First-principles data

Within r2SCAN+rVV10, the (031) face of Ca3 Ga9 Ni2 [Immm] (spin polarisation off) is found to have a work function of 3.7 eV.
Within r²SCAN, Pd5Si [C2/m] is found to have a volume of 15 Å³ per atom.
Ca2YSbO6 [P21/c] was studied in r²SCAN, where its shear modulus equals 81 GPa and its Young's modulus equals 206 GPa.
Within r²SCAN, Ge1 Mg1 O6 Te1 [P-31c] is found to have an electronic permittivity by r2SCAN of 3.42.
The (11-21) face of Pd1 Sn1 Y1 [P-62m] was studied in r²SCAN, where its surface energy equals 1.1 J/m².
Within r²SCAN, $\mathrm{Cu_{i}}$ in N6 Ta3 Y1 [P2$_1$/m] (remark: may include the filling of a band) is found to have a binding energy of one added Cu atom of -1.83 eV.
The (110) face of Mn3 Ni2 O8 [Pmn2$_1$] was studied in r2SCAN+U+rVV10, where its ionization potential equals 6.0 eV.
The (001) face of Mo1 Ru2 [C2/m] was studied in r²SCAN, where its surface energy equals 3.0 J/m².
Within r2SCAN+rVV10, Hg3 S2 Te1 [Cc] is found to have a density of 7.75 g/cm³, an energy above competing phases of 43 meV/atom, a cohesive energy of 1.99 eV/atom and a states at Fermi level of 0.00 per eV per atom.
The (112) face of B2 Fe2 Ta1 [I4/mmm] was studied in r²SCAN (remark: on (112), with the saddle 0.27 eV below the gas), where its barrier to splitting gaseous H2 in r2SCAN equals 0 eV.
The (10-17) surface of YInTe3 [R3m] was studied in r2SCAN+rVV10 (remark: may be polar), where its surface energy equals 0.5 J/m².
Within r²SCAN, C1 Nb3 Zr1 [Pnma] is found to have a volume of 16 Å³ per atom.
The (0001) face of Co3 Ga1 Nb2 [P6$_3$/mmc] was studied in r²SCAN, where its adsorption energy of O by r2SCAN equals -1.081 eV.
Within r²SCAN, Fe2 Zn5 [C2/m] is found to have a net magnetic moment of 0.7 μB per atom.
Within r²SCAN, the (010) surface of Cs2PdAs2 [Cmcm] is found to have a surface energy of 0.2 J/m².
MgZn2Se3 [Cc] was studied in r2SCAN+rVV10, where its net magnetic moment equals 0.0 μB per atom.